DFT results

rev-vdW-DF2 gives the reaction Mo(NH3)Cl4* → MoCl4* + NH3* on Mo/N-terminated β-Mo2N(001) (remark: this method puts whole depositions too far uphill; the program warned about an electronic state) a Δ_rE for separately adsorbed species of -0.12 eV.

r2SCAN+rVV10 gives the reaction H* + H* → H2(g) (recombinative desorption) at the two atoms of one dimer (Ge-H and Ge-H) on H-terminated Ge0.875Sn0.125(001)-(2×1), pseudomorphically strained to Ge (−1.9%) (2.56 nm² cell) (remark: not checked against measurements; one random arrangement of the alloy) a reaction energy to the separated products of 1.28 eV, a ΔE_rxn (adsorbed products, before desorption) of 1.22 eV and a product desorption energy of 0.05 eV.

rev-vdW-DF2 gives the reaction ScBr3* → ScBr2* + Br* on Al/Sc-terminated Al3Sc(111) (remark: this method puts whole depositions too far uphill) a Δ_rE for separately adsorbed species of 0.66 eV.

ωB97M-V//r2SCAN+rVV10 predicts that the reaction Br* + H* → HBr(g) (recombinative desorption) at two neighbouring atoms of a step's edge (Si-Br and Si-H) on otherwise H-passivated 4H-SiC(000-1) surface with bilayer-high steps (2.62 nm² cell) (remark: not checked against measurements) has a ΔE_rxn (adsorbed products, before desorption) of 4.38 eV.

RPBE//rev-vdW-DF2 gives the elementary step CHNH* + * → CNH* + H* on Mo(321) (remark: not checked against measurements) a Δ_rE for separately adsorbed species of -0.39 eV.

optB88-vdW//rev-vdW-DF2 predicts that the reaction HCOOH* → COOH* + H* on Ir(111) (remark: not checked against measurements) has a Δ_rE for separately adsorbed species of -0.64 eV.

optB88-vdW//rev-vdW-DF2 predicts that the reaction SiCl3F* → SiCl2F* + Cl* on Si-terminated Mo3Si(110) (remark: not checked against measurements) has a Δ_rE for separately adsorbed species of -1.04 eV.

r2SCAN+rVV10//rev-vdW-DF2 predicts that the elementary step CH2CCHC* + * → CHCCHC* + H* on Rh(111) (remark: not checked against measurements; the slab's lower magnetic state isn't used) has a Δ_rE for separately adsorbed species of -0.07 eV.

RPBE//r2SCAN+rVV10 predicts that the reaction Zn (adatom) + Ga (top layer) → Zn (top layer) + Ga (adatom) (an adatom's exchange into the top layer) on clean GaN (11-20) (1.14 nm² cell) (remark: not checked against measurements) has a net energy change on reaction, ΔE of 0.26 eV and a ΔE_r to the product at the lowest-energy site found of 0.28 eV.

rev-vdW-DF2 predicts that the reaction CH3NCH* → CH3N* + CH* on Si-terminated ZrSi2(021) (axes c < a < b) (remark: not checked against measurements) has a Δ_rE for separately adsorbed species of -1.04 eV.

RPBE//r2SCAN+rVV10 gives the etch step (*O)3SiF + HF(g) + HF(g) → (*O)2SiF2 + *OH + HF(g) (HF breaking the Si-O back bond, with a second HF as the proton's relay) on amorphous SiO2 with 1.4 free OH per nm² (at the Si that starts bonded to F at 1.58, O at 1.63, O at 1.63 and O at 1.65 Å, whose 1.65 Å bond breaks, 1.45 nm² cell) (remark: not checked against measurements; one patch of a glass that a learned potential made; one site of one small amorphous model; other bonds change too; the surface is metastable, as it has a lower form) a net energy change from isolated reactants to isolated products of -1.49 eV, a ΔE_rxn from isolated reactants to adsorbed products (before desorption) of -1.74 eV and a desorption energy of the gas-phase product of 0.25 eV.

r2SCAN+rVV10//rev-vdW-DF2 gives the reaction Ni(cyclo[CCHCHCHCH])(Cp)* → Ni(Cp)* + cyclo[CCHCHCHCH]* on Ni-terminated δ-Ni2Si(100) (axes b < a < c) (remark: this method puts whole depositions too far uphill) a Δ_rE for separately adsorbed species of 0.52 eV.

r2SCAN+rVV10//rev-vdW-DF2 predicts that MoCl4(a) → MoCl3(a) + Cl(a) on the Si-terminated (112) face of the tetragonal polymorph of MoSi2 (remark: this method puts whole depositions too far uphill) has a Δ_rE for separately adsorbed species of -2.17 eV.

RPBE//rev-vdW-DF2 predicts that the surface step CH3N(C)CH2CNCH* + O* → CH3N(C)CH2CNC* + OH* on the (111) face of nickel (remark: not checked against measurements) has a Δ_rE for separately adsorbed species of 0.03 eV.

r2SCAN+rVV10//rev-vdW-DF2 predicts that the elementary step CH2CH2I* + * → CH2ICH* + H* on W(110) (remark: not checked against measurements) has a Δ_rE for separately adsorbed species of -0.26 eV.

RPBE//rev-vdW-DF2 predicts that the reaction RuF5* + H* → RuF4* + HF* on Ru/Si-terminated CsCl-type RuSi(110) (remark: this method puts whole depositions too far uphill) has a Δ_rE for separately adsorbed species of 0.31 eV.

rev-vdW-DF2//r2SCAN+rVV10 predicts that the etch step F2(g) → F (on a further Si) + F (on the site's own Si and its neighbour Ge), with the surface's Si-Ge (the named bond) parted (the first reaction of F2 near the Si-Ge dimer bond of (*Ge)(*GeH)(*Si)SiH) on Si0.5Ge0.5(100)(2×1) with one H per dimer atom (at a site where one Si atom starts bonded to H at 1.49, Si at 2.36, Ge at 2.40, Ge at 2.45 Å, 1.22 nm² cell) (remark: not checked against measurements; one random arrangement of the alloy) has an E(product) − E(separated reactants) of -5.83 eV.

optB88-vdW//rev-vdW-DF2 predicts that the reaction Pt(CH3)* → Pt* + CH3* on Si-terminated PtSi(011) (axes b < a < c) (remark: this method puts whole depositions too far uphill) has a Δ_rE for separately adsorbed species of -0.53 eV.

rev-vdW-DF2 on r2SCAN+rVV10 geometries gives the reaction Si-O + HBr → Si-Br + H-O of one molecule with one Si-O bond in non-crystalline Si2N2O (at one 1.6 Å bond picked as typical, with the attacked Si bonded to 3 O and 1 N, and the leaving O to 2 Si at an angle of 145° to the bond) (remark: the same calculation in r2SCAN+rVV10 missed its lab check on reaction energies; a learned potential made the glass; other bonds change too; the attacked bond doesn't fully break) a Δ_rE relative to the infinitely separated molecule and glass, negative if exoergic of 2.23 eV.

optB88-vdW//r2SCAN+rVV10 predicts that the reaction H2 → H* + H* on bare TiSi2(001) in the C54 phase (1.57 nm² cell) (remark: not checked against measurements; the slab has a lower form) has an E(adsorbed products) − E(separated reactants) of -0.41 eV.

RPBE//rev-vdW-DF2 predicts that the reaction NCH2CHN* → CH2CHN* + N* on Al/Ni-terminated NiAl(110) (remark: not checked against measurements) has a Δ_rE for separately adsorbed species of 0.29 eV.

RPBE//r2SCAN+rVV10 predicts that the reaction RuO4 → RuO3* + O* (dissociative adsorption) on bare Ru(0001) (1.01 nm² cell) (remark: not checked against measurements) has an energy of the product at the best site found, relative to the separated reactants of -3.67 eV.

ωB97M-V//r2SCAN+rVV10 predicts that the etch step *AlF2 + HF(g) → *AlF2-F + H (on 1 O) (HF splitting its H-F bond; once the site has reacted with 2 HF) on bare α-Al2O3(0001) (1.37 nm² cell) (remark: not checked against measurements) has an E(product) − E(separated reactants) of -3.42 eV.

HSE06-D3(BJ)//r2SCAN+rVV10 gives the reaction Si-H* + SiCl4 → Si-Cl* + SiHCl3 on H-passivated Si(110) with a single H bonded to every outermost Si atom (1.25 nm² cell) (remark: not checked against measurements) an E(adsorbed products) − E(separated reactants) of -0.52 eV, an E(separated products) − E(separated reactants) of -0.12 eV and a by-product desorption energy of 0.40 eV.

rev-vdW-DF2 gives the reaction Sc(acac)3* → Sc(acac)2* + acac* on Sc/Si-terminated ScSi(010) (axes c < a < b) (acac: acetylacetonate) (remark: this method puts whole depositions too far uphill; the program warned about an electronic state) a Δ_rE for separately adsorbed species of -0.85 eV.

r2SCAN+rVV10//rev-vdW-DF2 gives the reaction SiCl3N(CH3)2* → SiCl2N(CH3)2* + Cl* on Ni/Si-terminated NiSi(111) (remark: not checked against measurements) a Δ_rE for separately adsorbed species of -1.89 eV.

r2SCAN+rVV10 gives the reaction HfCp(OMe)3 → Hf(C5H5)(OMe)2* + OMe* (HfCp(OMe)3 = (cyclopentadienyl)trimethoxohafnium) on amorphous WO3 with 4.1 OH per nm² (a model of tungsten's native oxide) (1.46 nm² cell) (remark: not checked against measurements; one patch of a glass that a learned potential made; other bonds change too) an E(adsorbed products) − E(separated reactants) of -1.75 eV.

HSE06-D3(BJ)//r2SCAN+rVV10 predicts that the reaction H* + H* → H2(g) (recombinative desorption) at neighbouring atoms of two dimers in one row (Si-H and Si-H) on H:Si(001)-2×1 with one P atom paired with the first atom in its dimer (no H on P, 2.36 nm² cell) (remark: not checked against measurements) has a reaction energy to the separated products of 2.35 eV, a ΔE_rxn (adsorbed products, before desorption) of 2.28 eV and a product desorption energy of 0.08 eV.

r2SCAN+rVV10 predicts that the reaction Si-O + NH3 → Si-NH2 + H-O of one molecule with one Si-O bond in organosilicate glass (SiCOH) with one methyl group to three Si (modelled as Si30C10O55H30) (at one 1.62 Å bond picked as typical, with the attacked Si bonded to 4 O, and the leaving O to 2 Si at an angle of 137° to the bond) (remark: this method missed its lab check on reaction energies; the glass is a bond-switching model) has a Δ_rE relative to the infinitely separated molecule and glass, negative if exoergic of 1.19 eV.

optB88-vdW//rev-vdW-DF2 predicts that the reaction Ti(NH3)Cl2* → Ti(NH3)Cl* + Cl* on N/Ti-terminated TiN(100) (remark: this method puts whole depositions too far uphill) has a Δ_rE for separately adsorbed species of 1.15 eV.

optB88-vdW//rev-vdW-DF2 gives the reaction CH3NH* → CH3* + NH* on Co/Si-terminated CoSi2(110) (remark: not checked against measurements) a Δ_rE for separately adsorbed species of -0.31 eV.

rev-vdW-DF2 predicts that the reaction C2H4* → 2 CH2* on Al-terminated θ-CuAl2(001) (remark: not checked against measurements) has a Δ_rE for separately adsorbed species of -0.65 eV.